Calculated properties

According to AFQMC on cohesion (against r2SCAN), Ag1 Al1 O4 Zn2 (I-42m) has a cohesive energy correction ΔE_coh from AFQMC of -0.01 eV atom⁻¹.